Computed values

Compound  Space group  System  Theory  Remark  Surface energy per unit area [J/m^2]  experimental value
FeN<sub>4</sub>  P-1, triclinic  (110) facet, 7.1-Å-thick slab  r2SCAN meta-GGA  -  1.71  -
Pb<sub>5</sub>Se<sub>2</sub>Te<sub>3</sub>  I4/mmm, tetragonal  (100) facet, 6.7-Å-thick slab  HSE06 hybrid DFT  doubtful: it includes the strain energy of another functional's geometry  0.46  -
Al<sub>3</sub>NiCoIr  Amm2, orthorhombic  (010) facet, 6.2-Å-thick slab  SevenNet-l3i5 (machine-learned potential)  -  1.59  -
FePt  C2/m  (100) surface, 4.3 Å film  DFT (PBEsol)  -  2.00  -
Ag<sub>3</sub>Zr<sub>2</sub>  I4/mmm, tetragonal  (110) facet, 7.1-Å-thick slab  DFT-LDA  doubtful: it includes the strain energy of another functional's geometry  1.68  -
Sc2AgGa  P4/mmm  (110) surface, 11.7 Å film  HSE06 hybrid DFT  doubtful: it includes the strain energy of another functional's geometry  1.27  -
AgPt<sub>4</sub>  I4/m, tetragonal  (101) facet, 9.9-Å-thick slab  DFT-LDA  doubtful: it includes the strain energy of another functional's geometry  2.36  -
NiRuTa<sub>2</sub>Si<sub>2</sub>  R3m, rhombohedral  (11-20) facet, 8.1-Å-thick slab  r2SCAN meta-GGA  -  2.59  -
In<sub>3</sub>Pd<sub>2</sub>Sc<sub>3</sub>  P-62m, hexagonal  (10-10) facet, 6.4-Å-thick slab  r2SCAN meta-GGA  -  1.52  -
Rb4IrO4  I4/m  (100) surface, 8.2 Å film  HISS  not the ground state; doubtful: it includes the strain energy of another functional's geometry  0.47  -
GaZnAg  P3m1, trigonal  (11-20) facet, 7.3-Å-thick slab  r2SCAN+D3(BJ)-ATM  -  0.94  -
half-Heusler IrTiAs  F-43m, cubic  (110) facet, 8.3-Å-thick slab  HISS+SOC  doubtful: it includes the strain energy of another functional's geometry  2.03  -
Pd  R-3m, rhombohedral  (0001) facet, 13.6-Å-thick slab  WC  doubtful: it includes the strain energy of another functional's geometry  1.62  Pd (fcc, Fm-3m): mean surface energy 2.1 J/m²
Nb<sub>3</sub>Ti<sub>2</sub>N<sub>5</sub>  C2/m, monoclinic  (001) facet, 9.7-Å-thick slab  PET-MAD-S 1.6 (machine-learned potential)  -  1.92  -
beta-OsP<sub>4</sub>  -  (001) facet, 4.7-Å-thick slab  MACE-MPA-0 (machine-learned potential)  -  1.43  -
CsK2Cl3  Immm  (010) surface, 9.8 Å film  r2SCAN+SOC  doubtful: it includes the strain energy of another functional's geometry  0.11  -